Calculations on the aqueous oxidation of the Ge-H bond of GeH2(GeH3)-H (a cluster model of germanium) by peracetic acid with HF (3 additional explicit water molecules, 1 M preassociated etchant, single-step oxidation) with ωB97M-V/C-PCM//B3LYP-D4 (remark: this method missed its lab check) yield a ΔG(separated reactants → reactant complex) at 25 °C of 33.0 kJ/mol and a relative free energy of the product complex (PC) at 25 °C, with the sum of the isolated reactants set to zero of -349.6 kJ/mol.
Calculations on the aqueous oxidation of the Si-C bond in Si(OH)2F-CH2SiH3, a cluster model of SiC or SiCO, by H2O2 with F⁻ (3 extra explicit H2O, preassociated etchant at 1 mol/L, multistep oxidation) with PBE0-D3(BJ)/SMD//B3LYP-D4 (remark: this method missed its lab check) yield a ΔG(separated reactants → reactant complex) at 25 °C of 0.5 kJ/mol, a Gibbs free energy difference ΔG at 25 °C of transition state 1 (Si-O formation accompanied by H transfer) with respect to the sum of the isolated reactants of 48.8 kJ/mol, a free energy of the adduct intermediate relative to the isolated reactants at 25 °C of 41.7 kJ/mol, a ΔG(TS2) relative to separated reactants at 25 °C, C–O forms, Si–C breaks, O–O breaks and H transfers of 125.7 kJ/mol and a relative free energy of the product complex (PC) at 25 °C, with the sum of the isolated reactants set to zero of -298.9 kJ/mol.
Calculations on the aqueous cleavage of the Si-O bond of Si(OH)3-OC2H5 (a cluster model of deposited SiO2) by water (helped by H3PO4) (associative pathway, 3 additional explicit waters, etchant concentration 1 mol/L) with PBE0-D3(BJ)/SMD//B3LYP-D4 (remark: this method missed its lab check) yield a ΔG(separated reactants → reactant complex) at 25 °C of 13.4 kJ/mol, a ΔG of the first intermediate (adduct) vs. separated reactants at 25 °C of 67.3 kJ/mol, a Gibbs free energy of the second transition state (H transfer) relative to the separated reactants at 25 °C of 63.0 kJ/mol, a ΔG(IM2) relative to isolated reactants (adduct, T = 25 °C) of 64.8 kJ/mol and a relative free energy of the product complex (PC) at 25 °C, with the sum of the isolated reactants set to zero of -0.4 kJ/mol.
Calculations on Si–O bond cleavage in Si(OSiH3)(OH)2-OSiH3 (a cluster model of SiO2) by OH⁻ in aqueous solution (associative pathway, 6 additional explicit waters, etchant concentration 1 mol/L) with PBE0-D3(BJ)/SMD//B3LYP-D4 (remark: this method missed its lab check) yield a ΔG(separated reactants → reactant complex) at 25 °C of -27.1 kJ/mol, a Gibbs free energy difference ΔG at 25 °C of transition state 1 (Si-O formation accompanied by H transfer) with respect to the sum of the isolated reactants of 44.4 kJ/mol, a free energy of the adduct intermediate relative to the isolated reactants at 25 °C of 6.5 kJ/mol, a ΔG(isolated reactants → transition state 2) for cleavage of the Si–O bond at 25 °C of 31.3 kJ/mol and a relative free energy of the product complex (PC) at 25 °C, with the sum of the isolated reactants set to zero of -22.8 kJ/mol.
Calculations on H3PO4 attack on a Si(GeH3)3-OH cluster representing SiGe with Si–O bond rupture in aqueous medium (3 extra explicit H2O, [etchant] = 1 M, direct route, no adduct) with r²SCAN-D4/SMD//B3LYP-D4 (remark: this method missed its lab check) yield a ΔG(separated reactants → reactant complex) at 25 °C of 19.0 kJ/mol, a TS ΔG relative to infinitely separated reactants, Si-O bond formation, Si-O bond cleavage and H transfer, 25 °C of 70.1 kJ/mol and a relative free energy of the product complex (PC) at 25 °C, with the sum of the isolated reactants set to zero of 6.0 kJ/mol.
With DLPNO-CCSD(T)/CBS//B3LYP-D4 plus ωB97M-V/SMD solvation, we obtain for the aqueous cleavage of the Si-O bond of Si(OH)2F-OSiH3 (a cluster model of SiO2) by F⁻ (2 further explicit waters, etchant at 1 mol/L, associative path) (remark: this method missed its lab check) a ΔG(separated reactants → reactant complex) at 25 °C of -1.9 kJ/mol, a ΔG of TS1 for Si-F bond formation at 25 °C with respect to the separate reactants of 7.6 kJ/mol, a free energy of the adduct intermediate relative to the isolated reactants at 25 °C of -14.8 kJ/mol, a ΔG(isolated reactants → transition state 2) for cleavage of the Si–O bond at 25 °C of 39.7 kJ/mol and a relative free energy of the product complex (PC) at 25 °C, with the sum of the isolated reactants set to zero of -3.5 kJ/mol.
Calculations on Hf–O bond cleavage in Hf(OH)3-OHf(OH)3 (a cluster model of HfO2) by HF2⁻ in aqueous solution (1 M etchant, 4 more waters treated explicitly, bond from the metal to the incoming group forms first) with r²SCAN-D4/SMD//B3LYP-D4 (remark: this method missed its lab check; includes the metal's uptake of water; the metal may hold too few waters; forms with a further bridge, which can be much lower, were left out) yield a ΔG(separated reactants → reactant complex) at 25 °C of -115.7 kJ/mol, a ΔG of TS1 for Hf-F bond formation at 25 °C with respect to the separate reactants of -76.8 kJ/mol, a free-energy difference at 25 °C (first intermediate, with the bond intact and a non-water entering group attached to the metal, minus separated reactants) of -144.1 kJ/mol, a ΔG(separated reactants → transition state 2) for forming the Hf–F bond at 25 °C of -108.1 kJ/mol, a relative Gibbs energy ΔG of INT2 (bond uncleaved, incoming non-water group bound to the metal, 25 °C, separated reactants as zero) of -174.6 kJ/mol and a Gibbs energy ΔG of the Hf–O bond-breaking transition state TS3 at 25 °C referenced to infinitely separated reactants of -124.7 kJ/mol.
Calculations on the aqueous cleavage of the Si-Si bond of Si(NH2)3-SiH3 (a cluster model of silicon-rich nitride) by water (3 further explicit waters, in pure water, associative path) with DLPNO-CCSD(T)/CBS//B3LYP-D4 plus ωB97M-V/SMD solvation (remark: this method missed its lab check) yield a ΔG(separated reactants → reactant complex) at 25 °C of 14.8 kJ/mol, a Gibbs free energy difference ΔG at 25 °C of transition state 1 (Si-O formation accompanied by H transfer) with respect to the sum of the isolated reactants of 81.9 kJ/mol, a ΔG of the first intermediate (adduct) vs. separated reactants at 25 °C of -3.0 kJ/mol, a Gibbs free energy ΔG at 25 °C of the second transition state, in which the Si–Si bond breaks, referenced to infinitely separated reactants of 55.1 kJ/mol, a free energy of intermediate 2, with the bond cleaved and a new group on the centre, relative to the isolated reactants at 25 °C of 29.9 kJ/mol and a Gibbs free energy of TS3 (H transfer) relative to the separated reactants at 25 °C of 39.4 kJ/mol.
With ωB97M-V/C-PCM//B3LYP-D4, we obtain for the Si–Si cleavage step in silicon wet etching by aqueous HF2⁻ with NH4⁺ (cluster model SiHF2-SiH3) (3 additional explicit water molecules, 1 M preassociated etchant, associative pathway) (remark: this method missed its lab check) a ΔG(separated reactants → reactant complex) at 25 °C of 22.8 kJ/mol, a ΔG of TS1 for Si-F bond formation at 25 °C with respect to the separate reactants of 26.0 kJ/mol, a ΔG of the first intermediate (adduct) vs. separated reactants at 25 °C of 1.9 kJ/mol, a relative Gibbs energy of TS2 (Si-F formation and H transfer, 25 °C, separated reactants = 0) of 46.2 kJ/mol, a ΔG(IM2) relative to isolated reactants (adduct, T = 25 °C) of 41.7 kJ/mol and a Gibbs free energy of the Si–Si-cleavage TS3 relative to the free reactants at 25 °C of 76.7 kJ/mol.
With r²SCAN-D4/SMD//B3LYP-D4, we obtain for the aqueous cleavage of the Si-O bond of Si(CF3)(OH)2-OSiH3 (a cluster model of a low-k film or a silane's monolayer) by HF (associative pathway, 3 additional explicit waters, etchant concentration 1 mol/L) (remark: this method missed its lab check) a ΔG(separated reactants → reactant complex) at 25 °C of 8.3 kJ/mol, a Gibbs energy change at 25 °C on going from the separated reactants to transition state 1 (Si-F formation accompanied by 2 H transfers) of 24.5 kJ/mol, a ΔG of the first intermediate (adduct) vs. separated reactants at 25 °C of 2.6 kJ/mol, a ΔG(IM2) relative to isolated reactants (adduct, T = 25 °C) of 24.3 kJ/mol and a relative free energy of the product complex (PC) at 25 °C, with the sum of the isolated reactants set to zero of 13.2 kJ/mol.
With PBE0-D3(BJ)/SMD//B3LYP-D4, we obtain for the aqueous reaction of water with the ScN model cluster ScF2(H2O)-NHSc(OH)2(H2O) that breaks the Sc–N bond (hydrolytic cleavage in neat water with 3 additional explicit waters) (remark: this method missed its lab check; includes the metal's uptake of water; the metal may hold too few waters; forms with a further bridge, which can be much lower, were left out) a ΔG(separated reactants → reactant complex) at 25 °C of -64.5 kJ/mol, a ΔG(TS) relative to separated reactants (Sc–N bond breaking, H transfer, 25 °C) of -17.7 kJ/mol and a relative free energy of the product complex (PC) at 25 °C, with the sum of the isolated reactants set to zero of -128.4 kJ/mol.
Calculations on HF attack on an In(OH)2(H2O)-PH2 cluster representing InP with In–P bond rupture in aqueous medium (1 M etchant, 4 more waters treated explicitly, bond from the metal to the incoming group forms first) with LC-ωPBE-D3(BJ)/SMD//B3LYP-D4 (remark: this method missed its lab check; includes the metal's uptake of water; the metal may hold too few waters) yield a ΔG(separated reactants → reactant complex) at 25 °C of -19.6 kJ/mol, a G_rel of the first TS (H transfer) at 25 °C, referenced to the free reactants of 31.4 kJ/mol, a relative free energy of intermediate 1 from the separated reactants, bond intact and no new group except water on the metal, 25 °C of -2.3 kJ/mol, a ΔG(separated reactants → transition state 2) for forming the In–F bond at 25 °C of 23.8 kJ/mol, a relative Gibbs energy ΔG of INT2 (bond uncleaved, incoming non-water group bound to the metal, 25 °C, separated reactants as zero) of -11.9 kJ/mol and a Gibbs energy ΔG of the In–P bond-breaking transition state TS3 at 25 °C referenced to infinitely separated reactants of -0.4 kJ/mol.
With r²SCAN-D4/SMD//B3LYP-D4, we obtain for the aqueous cleavage of the Si-C bond of Si(OH)3-CH3 (a cluster model of a low-k organosilicate) by HF (no further explicit waters, etchant at 1 mol/L, associative path) (remark: this method missed its lab check) a ΔG(separated reactants → reactant complex) at 25 °C of -0.3 kJ/mol, a Gibbs free energy difference ΔG at 25 °C of transition state 1 (Si-F formation accompanied by H transfer) with respect to the sum of the isolated reactants of 93.5 kJ/mol, a free energy of the adduct intermediate relative to the isolated reactants at 25 °C of 52.1 kJ/mol, a ΔG_TS2 relative to the free reactants (Si-C breaking with H transfer, T = 25 °C) of 140.2 kJ/mol and a relative free energy of the product complex (PC) at 25 °C, with the sum of the isolated reactants set to zero of -118.9 kJ/mol.
With ωB97M-V/SMD//B3LYP-D4, we obtain for Si–N bond cleavage by aqueous OH⁻ in the silicon nitride cluster model Si(NH2)3-NH2 (associative pathway, 4 additional explicit waters, etchant concentration 1 mol/L) (remark: this method missed its lab check) a ΔG(separated reactants → reactant complex) at 25 °C of 25.3 kJ/mol, a ΔG of TS1 for Si-O bond formation at 25 °C with respect to the separate reactants of 60.9 kJ/mol, a ΔG of the first intermediate (adduct) vs. separated reactants at 25 °C of 39.1 kJ/mol, a ΔG(IM2) relative to isolated reactants (adduct, T = 25 °C) of 12.0 kJ/mol, a Gibbs energy ΔG of the Si–N bond-breaking transition state TS3 at 25 °C referenced to infinitely separated reactants of 15.0 kJ/mol and a relative free energy of the product complex (PC) at 25 °C, with the sum of the isolated reactants set to zero of -46.9 kJ/mol.
With PBE0-D3(BJ)/SMD//B3LYP-D4, we obtain for Si–O bond cleavage in Si(OSiH3)2(OH)-OH (a cluster model of SiO2) by H2PO4⁻ in aqueous solution (associative pathway, 3 additional explicit waters, etchant concentration 1 mol/L) (remark: this method missed its lab check) a ΔG(separated reactants → reactant complex) at 25 °C of 3.7 kJ/mol, a ΔG of TS1 for Si-O bond formation at 25 °C with respect to the separate reactants of 36.1 kJ/mol, a ΔG of the first intermediate (adduct) vs. separated reactants at 25 °C of 32.9 kJ/mol, a Gibbs free energy of the second transition state (H transfer) relative to the separated reactants at 25 °C of 44.2 kJ/mol, a ΔG(IM2) relative to isolated reactants (adduct, T = 25 °C) of 43.8 kJ/mol and a Gibbs energy ΔG of the Si–O bond-breaking transition state TS3 at 25 °C referenced to infinitely separated reactants of 46.1 kJ/mol.
With ωB97M-V/SMD//B3LYP-D4, we obtain for HCl attack on a Ga(OH)2(H2O)-OGa(OH)2(H2O) cluster representing Ga2O3 with Ga–O bond rupture in aqueous medium (3 additional explicit water molecules, 1 M preassociated etchant, incoming ligand binds to the metal first) (remark: this method missed its lab check; includes the metal's uptake of water; the metal may hold too few waters; forms with a further bridge, which can be much lower, were left out) a ΔG(separated reactants → reactant complex) at 25 °C of -46.2 kJ/mol, a Gibbs free energy difference ΔG at 25 °C of transition state 1 (Ga-Cl formation accompanied by H transfer) with respect to the sum of the isolated reactants of -37.9 kJ/mol and a relative free energy of the product complex (PC) at 25 °C, with the sum of the isolated reactants set to zero of -38.7 kJ/mol.
With ωB97M-V/SMD//B3LYP-D4, we obtain for Si–Si bond scission by OH⁻ in water for the silicon model cluster Si(SiH3)F2–SiH3 (1 additional explicit water molecule(s), etchant 1 mol/L, associative pathway) (remark: this method missed its lab check; with so few waters the separated reactants lie too high, so the etchant seems too reactive) a ΔG(separated reactants → reactant complex) at 25 °C of 28.3 kJ/mol, a free energy of the adduct intermediate relative to the isolated reactants at 25 °C of -86.2 kJ/mol, a G_rel(TS2) for Si-Si scission and H transfer (T = 25 °C, isolated reactants = 0) of -47.2 kJ/mol and a relative free energy of the product complex (PC) at 25 °C, with the sum of the isolated reactants set to zero of -197.5 kJ/mol.
With PBE0-D3(BJ)/SMD//B3LYP-D4, we obtain for HCl attack on a Ti(OH)F2-OTi(OH)3 cluster representing TiO2 with Ti–O bond rupture in aqueous medium (3 additional explicit water molecules, 1 M preassociated etchant, incoming ligand binds to the metal first) (remark: this method missed its lab check; includes the metal's uptake of water; the metal may hold too few waters; forms with a further bridge, which can be much lower, were left out) a ΔG(separated reactants → reactant complex) at 25 °C of -31.4 kJ/mol, a ΔG(separated reactants → intermediate) at 25 °C, with the bond still intact and a new ligand other than water on the metal of 2.6 kJ/mol, a ΔG(isolated reactants → transition state 2) for cleavage of the Ti–O bond at 25 °C of 18.9 kJ/mol and a relative free energy of the product complex (PC) at 25 °C, with the sum of the isolated reactants set to zero of -4.8 kJ/mol.
With LC-ωPBE-D3(BJ)/SMD//B3LYP-D4, we obtain for the aqueous oxidation of the Si-Si bond of SiH(OSiH3)2-SiH3 (a cluster model of silicon's native oxide) by H2O2 with F⁻ (3 extra explicit H2O, preassociated etchant at 1 mol/L, multistep oxidation) (remark: this method missed its lab check) a ΔG(separated reactants → reactant complex) at 25 °C of 32.1 kJ/mol, a Gibbs free energy difference ΔG at 25 °C of transition state 1 (Si-O formation accompanied by H transfer) with respect to the sum of the isolated reactants of 48.2 kJ/mol, a free energy of the adduct intermediate relative to the isolated reactants at 25 °C of 40.9 kJ/mol, a Gibbs free energy of TS2 (Si–O bond formation, Si–Si and O–O bond cleavage) relative to the separated reactants at 25 °C of 98.5 kJ/mol and a relative free energy of the product complex (PC) at 25 °C, with the sum of the isolated reactants set to zero of -502.6 kJ/mol.
Calculations on the aqueous oxidation of the Ge-Ge bond of Ge(OH)2-Ge on an edge of a ten-atom cage cut from germanium and capped with H, as on a (100) face (a cluster model of germanium) by peracetic acid (stepwise oxidation mechanism, 3 additional explicit waters, etchant concentration 1 mol/L) with PBE0-D3(BJ)/SMD//B3LYP-D4 (remark: this method missed its lab check) yield a ΔG(separated reactants → reactant complex) at 25 °C of 10.1 kJ/mol, a Gibbs energy change at 25 °C on going from the separated reactants to transition state 1 (Ge-O formation accompanied by 2 H transfers) of 71.5 kJ/mol, a ΔG of the first intermediate (adduct) vs. separated reactants at 25 °C of 68.1 kJ/mol, a Gibbs free energy of the second transition state (H transfer) relative to the separated reactants at 25 °C of 68.8 kJ/mol, a ΔG(IM2) relative to isolated reactants (adduct, T = 25 °C) of 35.1 kJ/mol and a Gibbs energy of the third transition state relative to the separated reactants (2 Ge-O bonds form, Ge-Ge breaks and O-O breaks, 25 °C) of 82.2 kJ/mol.
Calculations on the reaction in water in which HO2⁻ oxidizes the Ge-H bond of GeH(SiH3)2-H (a molecular model of SiGe) (microsolvated by 3 additional waters, 1 mol/L etchant, concerted oxidation) with ωB97M-V/SMD//B3LYP-D4 (remark: this method missed its lab check) yield a ΔG(separated reactants → reactant complex) at 25 °C of 20.5 kJ/mol and a relative free energy of the product complex (PC) at 25 °C, with the sum of the isolated reactants set to zero of -329.8 kJ/mol.
Calculations on the aqueous cleavage of the Ga-O bond of Ga(OH)2(H2O)-OIn(OH)2(H2O) (a cluster model of an oxide of In, Ga, Zn or Sn, such as IGZO or ITO) by oxalic acid (1 M etchant, 3 more waters treated explicitly, bond from the metal to the incoming group forms first) with PBE0-D3(BJ)/SMD//B3LYP-D4 (remark: this method missed its lab check; includes the metal's uptake of water; the metal may hold too few waters; forms with a further bridge, which can be much lower, were left out) yield a ΔG(separated reactants → reactant complex) at 25 °C of -37.6 kJ/mol, a ΔG of TS1 for Ga-O bond formation at 25 °C with respect to the separate reactants of -34.2 kJ/mol, a ΔG(separated reactants → intermediate) at 25 °C, with the bond still intact and a new ligand other than water on the metal of -58.9 kJ/mol, a ΔG(isolated reactants → transition state 2) for cleavage of the Ga–O bond at 25 °C of -7.9 kJ/mol and a relative free energy of the product complex (PC) at 25 °C, with the sum of the isolated reactants set to zero of -42.8 kJ/mol.
With ωB97M-V/SMD//B3LYP-D4, we obtain for the oxidation reaction between H2O2(aq) and the silicon-carbon bond of Si(OSiH3)(OH)2-CH3 (cluster representation of a low-permittivity organosilicate) (stepwise oxidation mechanism, 3 additional explicit waters, etchant concentration 1 mol/L) (remark: this method missed its lab check) a ΔG(separated reactants → reactant complex) at 25 °C of 19.8 kJ/mol, a free energy of the adduct intermediate relative to the isolated reactants at 25 °C of 99.9 kJ/mol and a relative free energy of the product complex (PC) at 25 °C, with the sum of the isolated reactants set to zero of -318.0 kJ/mol.
Calculations on the acidic hydrolysis of Si(OH)2F-OH at the Si-O bond by H3O⁺ in aqueous solution (associative pathway, 3 additional explicit waters, etchant concentration 1 mol/L) with ωB97M-V/SMD//B3LYP-D4 (remark: this method missed its lab check; probably too high, as the hydronium must stay beside the bond) yield a ΔG(separated reactants → reactant complex) at 25 °C of 29.9 kJ/mol, a ΔG of the first intermediate (adduct) vs. separated reactants at 25 °C of 61.4 kJ/mol, a ΔG(IM2) relative to isolated reactants (adduct, T = 25 °C) of 59.4 kJ/mol, a G(INT3, adduct) − G(separated reactants) at 25 °C of 60.5 kJ/mol, a Gibbs free energy of the fourth transition state (Si-O bond cleavage) relative to the separated reactants at 25 °C of 62.3 kJ/mol and a relative free energy of the product complex (PC) at 25 °C, with the sum of the isolated reactants set to zero of 27.8 kJ/mol.